Computed values

Q: What does LDA give for a neutral Sr interstitial in Sr4YSe5 (I4/m) (30-atom cell, from the pure elements) (remark: doubtful: it includes the strain energy of another functional's geometry)?
A: The defect formation enthalpy ΔHf is 3.39 eV.

Q: What does r²SCAN give for the v_{Po}^0 defect in Rb2ZnPo2 (Ibam) (30-atom supercell, referenced to the pure elements)?
A: The defect formation enthalpy ΔHf is 2.59 eV.

Q: What does TM give for the Ge_{i}^0 defect in Ag2FeGeSe4 (Pmn21) (32-atom supercell, referenced to the pure elements) (remark: doubtful: it includes the strain energy of another functional's geometry)?
A: The defect formation enthalpy ΔHf is 0.90 eV.

Q: What does HSE06 give for the v_{Mg}^0 defect (next to 2 In and 10 Mg) in Mg14InBi (P-6m2) (48-atom supercell, referenced to the pure elements) (remark: doubtful: it includes the strain energy of another functional's geometry)?
A: The defect formation enthalpy ΔHf is 0.55 eV.

Task: estimate the HSE06 result for the Hf_{Co}^0 defect in HfCoPtIn (R3m) (32-atom supercell, referenced to the pure elements) (remark: doubtful: it includes the strain energy of another functional's geometry).
Answer: defect formation enthalpy ΔHf 2.79 eV

Q: What does vdW-DF3-opt1 give for the Ir_{Y}^0 defect in SrYIr4 (F-43m) (24-atom supercell, referenced to the pure elements)?
A: The defect formation enthalpy ΔHf is 4.86 eV.

Task: estimate the HSE06 result for the v_{As}^0 defect (site 3 of 4) in In2GaAs2Sb (Pmm2) (24-atom supercell, referenced to the pure elements) (remark: doubtful: it includes the strain energy of another functional's geometry).
Answer: defect formation enthalpy ΔHf 2.81 eV

Q: What does PBEsol give for a neutral Al vacancy in Sr2Au2Al (C2/m) (30-atom cell, from the pure elements)?
A: The defect formation enthalpy ΔHf is 0.97 eV.

Q: What does PET-MAD-S 1.6+D3(BJ) (machine-learned potential) give for the v_{Se}^0 defect (site 4 of 4) in SnPt3S4Se4 (Cm) (36-atom supercell, referenced to the pure elements)?
A: The defect formation enthalpy ΔHf is 2.71 eV.

Task: estimate the r²SCAN result for a neutral Sn-on-Zn antisite (site 2 of 2) in Ag6Zn6Sn (C2/m) (26-atom cell, from the pure elements).
Answer: defect formation enthalpy ΔHf 0.99 eV

Q: What does r²SCAN give for the v_{Fe}^0 defect in K2FeGeTe4 (I-42m) (32-atom supercell, referenced to the pure elements)?
A: The defect formation enthalpy ΔHf is 0.68 eV.

Q: What does SevenNet-l3i5 (machine-learned potential) give for the Se_{S}^0 defect in ordered Hf2Se0.5S0.5 (P-6m2) (24-atom supercell, referenced to the pure elements)?
A: The defect formation enthalpy ΔHf is 0.66 eV.

Task: estimate the r2SCAN+D3(BJ) result for the v_{Ga}^0 defect in GaAl2P3 (P63mc) (36-atom supercell, referenced to the pure elements) (remark: doubtful: it includes the strain energy of another functional's geometry).
Answer: defect formation enthalpy ΔHf 5.06 eV

Q: What does PBEsol give for a neutral Mg vacancy (6-fold site) in Mg4TiSiO8 (C2/m) (28-atom cell, from the pure elements)?
A: The defect formation enthalpy ΔHf is 8.53 eV.

Q: What does SevenNet-0+D3(BJ) (machine-learned potential) give for a neutral H vacancy in HgC4N2H4Br2 (C2/m) (26-atom cell, from the pure elements) (remark: doubtful: it relaxed to a cell whose proportions differ from the given one's by over 8%)?
A: The defect formation enthalpy ΔHf is 2.31 eV.

Q: What does PET-OMAD-S (machine-learned potential) give for a neutral Mg-on-Zr antisite (12-fold site) in MgZr6Bi2 (P31m) (27-atom cell, from the pure elements)?
A: The defect formation enthalpy ΔHf is 0.08 eV.